DFT results

GdNiZn (space group P-62m) by r2SCAN meta-GGA → volume 17.9 Å³ per atom
Pb2HgF6 (space group Immm) by r2SCAN meta-GGA → volume 16.2 Å³ per atom